{"compound": "NiSi2", "space_group": "Fm-3m", "system": "In on Ni's site", "method": "DFT-r2SCAN", "remark": "not checked against measurements", "isotropic principal value of the elastic dipole (positive if it expands the crystal) [eV]": 27.3}
{"compound": "low-density non-crystalline InGaZnO4 (mass density 5.24 g/cm³)", "system": "In atom (bonded to 6 O; 3.88 Å from the defect) at interstitial H (charge +1; as a hydroxyl; nearest metals Zn at 2.5 Å, Zn at 2.6 Å, Zn at 2.6 Å, In at 2.7 Å and In at 3.2 Å)", "method": "LAK on r²SCAN geometries", "remark": "such values missed their lab check, which had only other elements; a learned potential made the glass; includes a lasting rearrangement of the glass", "quadrupole coupling C_Q of ¹¹⁵In [MHz]": 293}
{"compound": "wurtzite AlN", "space_group": "P63mc", "system": "Ru on Al's site", "method": "DFT-HSE06", "emission width at 300 K (electron capture at charge +1) [eV]": 0.64}
{"compound": "otherwise clean Si0.5Ge0.5(001)-2×1, strained to the lattice of Si (−2.0%)", "system": "reaction SiHCl2* → SiCl2* + H* (decomposition of an adsorbed fragment; the group's H moves to a surface Si atom that is three or more bonds from its site, and its Si atom bonds to a surface Ge atom that is two bonds from its site) at the two atoms of one dimer (Si-SiHCl2 and Si-H), 2.36 nm² cell", "method": "transition-state theory on RPBE//r²SCAN+rVV10", "remark": "r2SCAN+rVV10 missed its lab check on barriers; a lower path may exist; one random arrangement of the alloy; the reference surface relaxed to a lower form", "log10 of the rate constant of crossing the barrier in s⁻¹ (400 °C)": -0.2, "log10 of the rate constant of crossing the barrier in s⁻¹ (600 °C)": 2.7, "log10 of the rate constant of crossing the barrier in s⁻¹ (800 °C)": 4.6, "log10 of the rate constant of crossing the barrier in s⁻¹ (1000 °C)": 5.9}
{"compound": "gas-phase exchange reaction of (TMEDA)NiCl2 with AlH3 yielding (TMEDA)NiHCl and AlH2Cl", "system": "tmeda: tetramethylethylenediamine", "method": "collision-limit rate theory on PBE0-D3(BJ)//ωB97X-D3(BJ)", "remark": "not checked against measurements; no saddle was found, and the real rate may be far lower; a ground state's spin is unsure; the pair may be trapped as a complex", "log10 of an upper bound on the rate constant in cm³ molecule⁻¹ s⁻¹ (100 °C, high-pressure limit)": -9.6, "log10 of an upper bound on the rate constant in cm³ molecule⁻¹ s⁻¹ (200 °C, high-pressure limit)": -9.5, "log10 of an upper bound on the rate constant in cm³ molecule⁻¹ s⁻¹ (300 °C, high-pressure limit)": -9.4, "log10 of an upper bound on the rate constant in cm³ molecule⁻¹ s⁻¹ (400 °C, high-pressure limit)": -9.3}
{"compound": "a single Cu adatom on monolayer MoS2 under 3% of biaxial tension", "method": "HSE06//r²SCAN+rVV10", "remark": "the same calculation in r2SCAN+rVV10 missed its lab check on barriers; the program warned about an electronic state; may depend on the cell and k-mesh", "hopping diffusion barrier in the easiest direction [eV]": 0.368}
{"compound": "monoclinic zirconia", "system": "substitutional chromium impurity at the zirconium site (CrZr), M_tot = 1 μ_B at q = +1, M_tot = 2 μ_B at q = 0", "method": "DFT-r2SCAN", "remark": "such energies were too low in their lab check", "vertical emission energy if radiative (electron capture at charge +1) [eV]": 2.43}
{"compound": "a-In-Zn-O (cation ratio In:Zn = 1:1)", "system": "O atom (bonded to 3 In at 2.08 to 2.12 Å), defect-free, melt-quenched sample 1", "method": "LAK on r²SCAN geometries", "remark": "such values missed their lab check; a learned potential made the glass", "quadrupole coupling C_Q of ¹⁷O [MHz]": 3.87}
{"compound": "stack of monoclinic HfO2(010) between TiN(001) electrodes", "system": "heterointerface 1", "method": "LAK", "remark": "one small model of the interface; the same calculation in HSE06 failed its lab check on electron barriers", "hole barrier from the Fermi level to the oxide's VBM [eV]": 3.98}
{"compound": "vertical heterojunction of single-layer MoSe2 over single-layer WSe2 in parallel AbA CaC stacking", "system": "notation starts at the bottom, capitals mark anions, common in-plane lattice imposed, charge added by symmetric dual gating, carriers thermalized at 300 K, structure kept fixed", "method": "rev-vdW-DF2 with spin-orbit coupling", "remark": "not checked against measurements", "share of the carriers on layer 1 from the bottom with 0.3×10¹³ electrons per cm²": 0.26, "share of the carriers on layer 2 from the bottom with 0.3×10¹³ electrons per cm²": 0.74, "share of the carriers on layer 1 from the bottom with 1×10¹³ electrons per cm²": 0.27, "share of the carriers on layer 2 from the bottom with 1×10¹³ electrons per cm²": 0.73, "share of the carriers on layer 1 from the bottom with 3×10¹³ electrons per cm²": 0.31, "share of the carriers on layer 2 from the bottom with 3×10¹³ electrons per cm²": 0.69}
{"compound": "wurtzite GaN with In on 33.3% of the cation sites", "system": "(0001) film at 0% biaxial strain, one quasi-random Ga32In16N48 cell", "method": "r²SCAN+rVV10", "remark": "this method missed its lab check", "optical permittivity perpendicular to c": 6.14, "optical permittivity along c": 6.34}
{"compound": "Te in place of Cu at a Σ5 symmetric tilt grain boundary in FCC Cu (boundary plane (210), tilt axis [001])", "system": "1 Te atom per 0.14 nm² of GB, loaded normal to the GB at 0 K, lateral dimensions fixed, 30-site bicrystal, minimum width 3.6 Å, GB spacing 12 Å, strain relative to the clean bicrystal length, tension positive", "method": "RPBE", "normal stress (at 0% strain) [GPa]": -9.8, "normal stress (at 3% strain) [GPa]": -4.5, "normal stress (at 6% strain) [GPa]": -0.2, "normal stress (at 9% strain) [GPa]": 3.2, "normal stress (at 12% strain) [GPa]": 5.8, "normal stress (at 15% strain) [GPa]": 7.6}
{"compound": "splitting of a free ReO2F3 molecule into neutral ReO2F2 and F fragments", "method": "r²SCAN-D4//ωB97X-D3(BJ)", "remark": "not checked against measurements", "bond dissociation energy at 0 K [eV]": 4.44}
{"compound": "non-crystalline HfO2 carrying 6.7 OH per nm² of surface", "system": "C atom (bonded to H and 3 F) of intact adsorbed CHF3, θ = 0.84 nm⁻²", "method": "PBEsol ΔSCF on r²SCAN+rVV10 geometries", "remark": "its lab check passed, but had no case like this; one small patch, and a learned potential made the glass", "core-level C 1s binding energy (from the vacuum level of the adsorbate-free surface, calibrated to one measured line) [eV]": 296.98}
{"compound": "reaction Rh(acac)(cod)* → Rh(cod)* + acac* on Rh(111) precovered with 5.7 NH per nm²", "system": "1.57 nm² cell, acac: acetylacetonate, cod: 1,5-cyclooctadiene", "method": "harmonic transition-state theory on rev-vdW-DF2", "remark": "this method missed its lab check on clean surfaces' barriers; may be too fast, as any rise to the separated fragments isn't counted", "log10 of the forward rate constant in s⁻¹ (200 °C)": 1.3, "log10 of the forward rate constant in s⁻¹ (300 °C)": 3.1, "log10 of the forward rate constant in s⁻¹ (400 °C)": 4.4, "log10 of the reaction probability per collision from the gas (300 °C, if the layer doesn't block it)": -4.6}
{"compound": "C dangling bond on a top-layer C_Si antisite back-bonded to three C atoms near the polar-face SiO2/4H-SiC interface (model 4)", "system": "0.9 Å into the 4H-SiC from interface 1, the Si face, (0001), of 4H-SiC against SiO2, total charge 0, reaction: C• + H2S → C-SH + H", "method": "HSE06 + transition-state theory with a kT/h prefactor", "remark": "one path at one site in one model; the released atom ends up bonded, not free; not checked against measurements", "log10 of the zero-point-corrected forward rate per second (at 125 °C)": 2.4, "log10 of the zero-point-corrected forward rate per second (at 400 °C)": 6.9, "log10 of the zero-point-corrected reverse rate per second (at 125 °C)": -14.2, "log10 of the zero-point-corrected reverse rate per second (at 400 °C)": -2.9}